Computed values

When Cu₃ScAl₂O₆ in C2/m is calculated with r2SCAN meta-GGA, the average volume per atom is 11 Å³ per atom.
We ran HSE06 hybrid DFT on Au2AgGa in R-3m and found that its average volume per atom is 17 Å³ per atom.
When Al₄CO₄ in Cmc2₁ is calculated with r²SCAN+D3(BJ)-ATM (remark: without LO-TO splitting), the ω_max(Γ) is 925 cm⁻¹.
We ran r²SCAN+rVV10 on chalcopyrite BeSnAs2 in I-42d and found that its average volume per atom is 22 Å³ per atom.
When Y₂PtCuAl₄ in Amm2 is calculated with TM, the average DOS within approximately ±0.2 eV of the Fermi level is 0.270 states/eV per atom.
We ran HSE06 hybrid DFT on Mg₅S₃SeTe in Imm2 and found that its calculated Eg is 2.5 eV.
We ran DFT (PBEsol) on anticotunnite Li₂O and found that its softest optical mode frequency at q = 0 (negative if unstable) is 161.2 cm⁻¹.
When K₂AuBr₄ in P4/mmm is calculated with DFT (PBEsol), the formation energy is -1.2 eV/atom.
We ran DFT-LDA on Mg₄Sn₃GeSb₈ in P1 (remark: doubtful: it includes the strain energy of another functional's geometry) and found that its formation energy is -0.1 eV/atom.
When Ta₂Se in P4/nmm (ε_[110] = -2.4%, uniaxial) is calculated with DFT-LDA, the average DOS within approximately ±0.2 eV of the Fermi level is 0.684 states/eV per atom.
When LuBiO₂S in P3m1 is calculated with DFT (PBEsol), the softest optical mode frequency at q = 0 (negative if unstable) is 82.72 cm⁻¹, the relative permittivity εr (electronic contribution, averaged over directions) is 7.609, the average lattice thermal conductivity at 300 K is 5.805 W/(m K), the basal-plane (⊥ c) lattice thermal conductivity at T = 300 K is 6.110 W/(m K), the c-axis lattice thermal conductivity at 300 K is 5.195 W/(m K) and the average lattice thermal conductivity of the isotopically pure crystal at 300 K is 5.810 W/(m K).
We ran optB88-vdW on Cd₂AsI in I4̄2d (pressurized to 1 GPa) and found that its average volume per atom is 34 Å³ per atom.